[vdW-DF-cx] RhPt2Zn4 (I4/mmm), neutral point defect Pt_i, 28 atoms per supercell: electronic density of states near the Fermi level (within about 0.4 eV) = 0.267 states/eV per atom
[AM05] MoNi9Al2 (P4/mmm): electronic density of states near the Fermi level (within about 0.4 eV) = 0.673 states/eV per atom
[OFR2] Nb2Fe3Co (R-3m), Pd substituting for Co, 1 in 4: electronic density of states near the Fermi level (within about 0.4 eV) = 1.326 states/eV per atom, spin polarisation of the electronic states near the Fermi level = -1.70 %, net spin magnetization integrated over the cell = 20.02 Bohr magnetons, largest atomic spin magnetic moment = 1.845 Bohr magnetons
[r²SCAN] Ba2YAg3Bi4 (P-4m2): electronic density of states near the Fermi level (within about 0.4 eV) = 0.400 states/eV per atom
[r²SCAN] MgZrCo4 (F-43m), point defect Sn_Mg, 1 out of 4: electronic density of states near the Fermi level (within about 0.4 eV) = 0.895 states/eV per atom, spin polarisation of the electronic states near the Fermi level = -48.40 %, largest atomic spin magnetic moment = 1.657 Bohr magnetons
[GGA-PBEsol] YNi3Cu9 (P-1), point defect Co_Ni (next to 8 Cu and 2 Ni), 1 out of 6: electronic density of states near the Fermi level (within about 0.4 eV) = 0.577 states/eV per atom, spin polarisation of the electronic states near the Fermi level = -13.36 %, net spin magnetization integrated over the cell = 1.232 Bohr magnetons, largest atomic spin magnetic moment = 1.042 Bohr magnetons
[TPSS] TaRhAl2 (P4/mmm), point defect W_Ta, 1 out of 8: electronic density of states near the Fermi level (within about 0.4 eV) = 0.362 states/eV per atom
[r²SCAN] Pd5Ag3 (Fmmm): electronic density of states near the Fermi level (within about 0.4 eV) = 0.781 states/eV per atom
[GGA-PBEsol] Ti6WIr5 (Cmmm), neutral Ir vacancy (site 2 of 3), 36-atom cell: electronic density of states near the Fermi level (within about 0.4 eV) = 0.768 states/eV per atom
[HSE] TiNbW4N6 (Pmm2): electronic density of states near the Fermi level (within about 0.4 eV) = 0.355 states/eV per atom
[HSE03] Au2Zn3Sn2 (P6_3/mmc), point defect Cu_Au (11-fold site), 1 out of 12: electronic density of states near the Fermi level (within about 0.4 eV) = 0.304 states/eV per atom
[GGA-PBEsol] CdHg3S4 (Pm-3m): electronic density of states near the Fermi level (within about 0.4 eV) = 0.325 states/eV per atom
[HSE] TiTaCo2Al4 (P4mm): electronic density of states near the Fermi level (within about 0.4 eV) = 0.410 states/eV per atom
[HSE06+D3(BJ)] Ta2NbWS8 (Pmm2): electronic density of states near the Fermi level (within about 0.4 eV) = 0.390 states/eV per atom
[mBEEF] L12 VPt3, point defect Al_V, 1 out of 8: electronic density of states near the Fermi level (within about 0.4 eV) = 0.794 states/eV per atom, spin polarisation of the electronic states near the Fermi level = 51.41 %, net spin magnetization integrated over the cell = 9.612 Bohr magnetons, largest atomic spin magnetic moment = 1.835 Bohr magnetons
[HISS] Ti5Si (Cmmm): electronic density of states near the Fermi level (within about 0.4 eV) = 0.602 states/eV per atom